Computed values

C49 ZrSi2, -3% uniaxial strain along [100]
functional: MS-B86bl
DOS near EF (about ±0.2 eV): 0.214 states/eV per atom
strain energy per atom: 9.752 meV/atom
σ (uniaxial, tension positive): -6.163 GPa

cubic Nb3Sb in No. 223, at 4 GPa
functional: LDA
remark: doubtful
DOS near EF (about ±0.2 eV): 0.566 states/eV per atom

YNi3Si2 in Cmmm
functional: LDA
DOS near EF (about ±0.2 eV): 0.599 states/eV per atom

tetragonal Hf3Ru2Pd in No. 123
functional: optB88-vdW
DOS near EF (about ±0.2 eV): 0.604 states/eV per atom

Nb in Fd-3m
functional: LDA
DOS near EF (about ±0.2 eV): 1.056 states/eV per atom

tetragonal Sc3PtNi2 in No. 123
functional: r2SCAN+rVV10
DOS near EF (about ±0.2 eV): 0.575 states/eV per atom

rhombohedral SnGe2C in No. 160, -1% biaxial strain in the (0001) plane
functional: LDA
DOS near EF (about ±0.2 eV): 0.078 states/eV per atom

Cu5In in P-6m2
functional: HSE06
DOS near EF (about ±0.2 eV): 0.226 states/eV per atom

rutile VO2, +1% uniaxial strain along [110]
functional: LDA
DOS near EF (about ±0.2 eV): 0.639 states/eV per atom
spin polarization ratio near the Fermi energy: 57.00 %
maximum local spin moment: 0.745 μ_B

Ta6O in C2/m, at 10 GPa
functional: r²SCAN
DOS near EF (about ±0.2 eV): 0.473 states/eV per atom

orthorhombic Cu2ZnGeSe2Te2 in No. 42, on the lattice of Cu2CdGeSe2Te2
functional: GGA-PBEsol
DOS near EF (about ±0.2 eV): 0.137 states/eV per atom

Ti3MgC in Pm-3m, on the lattice of Ti3AlC
functional: LAK
DOS near EF (about ±0.2 eV): 0.508 states/eV per atom

tetragonal Zr2PdCu3In2 in No. 115
functional: r²SCAN
DOS near EF (about ±0.2 eV): 0.238 states/eV per atom

Mg3Sc4Rh in P4/mmm
functional: BEEF-vdW
DOS near EF (about ±0.2 eV): 1.020 states/eV per atom

Sn3Se2 in I4/mmm
functional: BEEF-vdW
DOS near EF (about ±0.2 eV): 0.324 states/eV per atom

monoclinic Ti2TaWC4 in No. 10
functional: HSE06
DOS near EF (about ±0.2 eV): 0.258 states/eV per atom

rhombohedral SiSn in No. 166, -1% uniaxial strain along [0001]
functional: LDA
DOS near EF (about ±0.2 eV): 0.220 states/eV per atom

fluorite-type CoSi2 in No. 225
functional: SCAN+rVV10
DOS near EF (about ±0.2 eV): 0.321 states/eV per atom
Fermi velocity averaged over the Fermi surface: 7.950 10⁵ m/s

hexagonal SrAg5 in No. 191, +3% biaxial strain in the (11-20) plane
functional: LDA
DOS near EF (about ±0.2 eV): 0.389 states/eV per atom
mean in-plane stress σ∥ (positive = tensile): 4.309 GPa

tetragonal BaPtSi3 in No. 107
functional: WC
DOS near EF (about ±0.2 eV): 0.332 states/eV per atom

Sc3SnO in Pm-3m, on the lattice of La3SnO
functional: HLE17
DOS near EF (about ±0.2 eV): 1.982 states/eV per atom

trigonal TiPtS2Se2 in No. 164, at 3 GPa
functional: LDA
DOS near EF (about ±0.2 eV): 0.252 states/eV per atom

AuCd-type MoIr
functional: MS1
DOS near EF (about ±0.2 eV): 0.650 states/eV per atom
Fermi velocity averaged over the Fermi surface: 5.584 10⁵ m/s

monoclinic NbMoGe4 in No. 12
functional: LDA (VWN)
DOS near EF (about ±0.2 eV): 0.323 states/eV per atom

ZrTiB4 in P6/mmm
functional: r²SCAN
DOS near EF (about ±0.2 eV): 0.120 states/eV per atom
orientationally averaged unscreened plasma frequency: 4.085 eV
free-carrier plasma energy in the ab plane: 4.266 eV
c-axis Drude plasma frequency: 3.697 eV
product of resistivity and electron mean free path, averaged over directions: 22.69 10⁻¹⁶ Ω m²
bulk resistivity × MFP, basal plane: 20.28 10⁻¹⁶ Ω m²

trigonal CoPdAg2In in No. 156, +0.8% biaxial strain in the (0001) plane
functional: GGA-PBEsol
DOS near EF (about ±0.2 eV): 1.070 states/eV per atom
spin polarization ratio near the Fermi energy: -64.61 %
maximum local spin moment: 1.839 μ_B
strain energy per atom: 1.342 meV/atom
mean in-plane stress σ∥ (positive = tensile): 1.456 GPa

hexagonal ZnTe in No. 194
functional: LDA+SOC
DOS near EF (about ±0.2 eV): 0.278 states/eV per atom
Fermi velocity averaged over the Fermi surface: 5.780 10⁵ m/s

hexagonal HfSi in No. 194
functional: r2SCAN+rVV10
DOS near EF (about ±0.2 eV): 0.149 states/eV per atom

CaYCuAl in F-43m
functional: PBEsol+SOC
DOS near EF (about ±0.2 eV): 0.625 states/eV per atom
Fermi velocity averaged over the Fermi surface: 4.534 10⁵ m/s

tetragonal ZrCu5Ga in No. 123
functional: r2SCAN+SOC
DOS near EF (about ±0.2 eV): 0.376 states/eV per atom

orthorhombic AgAlTe2 in No. 31, -0.8% biaxial strain in the (100) plane
functional: GGA-PBEsol
DOS near EF (about ±0.2 eV): 0.034 states/eV per atom
strain energy per atom: 0.829 meV/atom
mean in-plane stress σ∥ (positive = tensile): -0.541 GPa

tetragonal CaCuPtSi2 in No. 119, -1.2% biaxial strain in the (001) plane
functional: vdW-DF3-opt1
DOS near EF (about ±0.2 eV): 0.461 states/eV per atom
strain energy per atom: 2.793 meV/atom
mean in-plane stress σ∥ (positive = tensile): -1.887 GPa